Computed values

Q: What does DFT-LDA give for Cr3AlN [Pm-3m]?
A: The bulk modulus is 279 GPa.